First-principles data

## BaSr2Mg2In2 (R-3m), (11-20) surface, 13.0 Å film
DFT (PBEsol) results
vacuum work function: 3.22 eV

## AgGeSeS2 (C2/m), free-standing 2D crystal, 2 layers thick
HSE06+D3(BJ) results
vacuum work function: 5.92 eV

## (110) Pd2AuSn4 surface (C2/m), thickness t = 11.2 Å
DFT (PBEsol) results
vacuum work function: 4.41 eV

## (001) NiAl12 surface (Im-3), thickness t = 11.2 Å
DFT (PBEsol) results
vacuum work function: 4.12 eV

## Ba2Si (Pnma), (001) surface, 5.0 Å film
vdW-DF3-opt1 results
vacuum work function: 2.17 eV

## BaGa2Al4, (110) film, about 9 Å thick (on the ordered crystal's own axes), with Si for the outermost Ga
optB88-vdW results
vacuum work function: 4.14 eV

## BaPdAg2Ga4 (R-3m), (10-10) surface, 3.8 Å film
DFT (LDA) results
vacuum work function: 3.82 eV

## (11-20) CsPo surface (P63/mmc), thickness t = 12.4 Å
PBEsol+D3 results
remark: doubtful
vacuum work function: 2.68 eV

## MgZr2Pt, (110)-oriented film, thickness ~12 Å, Ca replacing the outermost Mg atoms
DFT (r2SCAN) results
vacuum work function: 3.20 eV

## PdNi5 (P-62m), (10-10) surface, 3.8 Å film
DFT (LDA) results
vacuum work function: 4.36 eV

## (10-11) CoNi surface (P-3m1), thickness t = 6.2 Å
DFT (r2SCAN) results
vacuum work function: 4.42 eV

## (110) Y5Te surface (P4/mmm), thickness t = 5.4 Å
N12 results
vacuum work function: 2.85 eV

## (110) Ca5RhPd4 surface (P4/mmm), thickness t = 7.4 Å
hybrid DFT (HSE06) results
vacuum work function: 3.31 eV

## rock-salt YSe (Fm-3m), (001) surface, 14.2 Å film
WC results
vacuum work function: 2.73 eV

## (110) Y5Bi4Se surface (I4/m), thickness t = 20.6 Å
hybrid DFT (HSE06) results
vacuum work function: 3.62 eV

## (11-20) HfZrCN surface (P3m1), thickness t = 4.8 Å
DFT (PBEsol) results
vacuum work function: 3.49 eV

## TiFe2Co5 (I4/mmm), (100) surface, 3.9 Å film
DFT (r2SCAN) results
remark: doubtful
vacuum work function: 4.60 eV

## V11Pt (Immm), (001) surface, 12.4 Å film
hybrid DFT (HSE06) results
vacuum work function: 4.85 eV

## Ti2Ru (Cmcm), (110) surface, 8.9 Å film
DFT (PBEsol) results
vacuum work function: 3.71 eV

## ScZrRh2 (Fm-3m), (110) surface, 6.8 Å film
HSEsol results
vacuum work function: 4.18 eV

## Y3Au2Ag3 (P-62m), (10-10) surface, 19.1 Å film
TM results
vacuum work function: 3.48 eV

## (001) Mg5ZnGa6 surface (Immm), thickness t = 12.7 Å
DFT (LDA) results
vacuum work function: 4.02 eV

## (110) ScPt5Zn4 surface (P4/mmm), thickness t = 6.1 Å
DFT (PBEsol) results
vacuum work function: 4.56 eV

## Sc2RuBi (P4/mmm), (110) surface, 6.9 Å film
DFT (PBEsol) results
vacuum work function: 3.92 eV

## CaNi2Cu4 (I4/mmm), (101) surface, 3.8 Å film
DFT (r2SCAN) results
vacuum work function: 4.77 eV

## (001) CrB-type SrGe surface, thickness t = 6.2 Å
DFT (LDA) results
vacuum work function: 3.17 eV

## Ti2ZnAl3, (100)-oriented film, ca. 8 Å thick, in the ordered crystal's own setting, outermost Al sites occupied by Sn
hybrid DFT (HSE06) results
vacuum work function: 4.51 eV

## CeCoSb2 (P4/nmm), (101) surface, 7.8 Å film
DFT (LDA) results
vacuum work function: 4.44 eV

## (101) RhSn2 surface (I4/mcm), thickness t = 8.5 Å
hybrid DFT (HSE06) results
vacuum work function: 4.49 eV

## (100) Pd4Au3Al surface (I4/mmm), thickness t = 4.1 Å
WC results
vacuum work function: 5.09 eV

## (100) HfGeTe surface (P4/nmm), thickness t = 5.8 Å
SOGGA results
vacuum work function: 4.34 eV

## (10-11) D019 Ti3Sn surface (P63/mmc), thickness t = 10.3 Å
DFT (r2SCAN) results
vacuum work function: 3.48 eV